Formula, Symmetry, Case, Method, Result
hafnium carbide, "Fm3̄m, no. 225", "Fe diffusion by exchange with a vacancy, substitutional on the Hf site, paired with V_Hf", PBEsol on r2SCAN geometries, m_Fe at the TS 1.29 μ_B
AlSc, "Pm3̄m, no. 221", "Fe diffusion by exchange with a vacancy, substitutional on the Al site, paired with V_Al", optB86b-vdW on r2SCAN geometries, m_Fe at the TS 1.06 μ_B
titanium, "P6₃/mmc, no. 194", "Fe diffusion by exchange with a vacancy, substitutional on the Ti site, paired with V_Ti", PBEsol on r2SCAN geometries, m_Fe at the TS 1.73 μ_B
titanium diboride, "P6/mmm, no. 191", Fe at the B position, RPBE on r2SCAN geometries, magnetic moment on the Fe atom 0 μ_B
AlTiN₂, "I4₁/amd, no. 141", "Feᵢ migration, ordered alloy", optB86b-vdW on r2SCAN geometries, μ(Fe) in the lowest-energy state 0 μ_B
niobium disilicide, "P6₂22, no. 180", Fe in an interstitial position, PBEsol on r2SCAN geometries, magnetic moment on the Fe atom 0 μ_B
Ti2CN, I41/amd, "Fe migration by the interstitial mechanism, an ordered alloy", RPBE on r2SCAN geometries, μ(Fe) in the lowest-energy state 0.66 μ_B
platinum, "Fm3̄m, no. 225", "iron impurity atom on the (111) facet, unreconstructed (332) vicinal face, close-packed B ledges with triangular microfacets, 12.8 Å terraces, Fe(ad) in an hcp hollow on the terrace, one per 8.3 Å of ledge", RPBE on rescaled PBEsol geometries, magnetic moment on the Fe atom 3.4 μ_B